Calculated properties

| Crystal | Space group | Case | Functional | Result |
|---|---|---|---|---|
| graţianite (MnBi2S4) | - | 300 K | r²SCAN | phonon thermal conductivity along the a axis 1.2 W/m-K; lattice thermal conductivity κl in the b direction 2.1 W/m-K; c-axis lattice thermal conductivity 0.70 W/m-K |
| CuZn2AlS4 | I-42m | electrons | HSE06+SOC | max. power factor/τ (T = 300 K) 1.9 ×10¹⁰ W/(m K² s); max. power factor/τ (T = 600 K) 6.9 ×10¹⁰ W/(m K² s); max. power factor/τ (T = 900 K) 19 ×10¹⁰ W/(m K² s) |
| Rb2CoS2 (rubidium cobalt sulfide) | #72 | - | r2SCAN+rVV10 | √⟨u²⟩ per Cartesian component for Rb at 0 K 0.054 Å; √⟨u²⟩ per Cartesian component for Co at 0 K 0.049 Å; √⟨u²⟩ per Cartesian component for S at 0 K 0.059 Å |
| Ba5Si8O21 | #15 | - | r²SCAN | NN Si–O separation 1.58 Å; NN Ba–O separation 2.64 Å |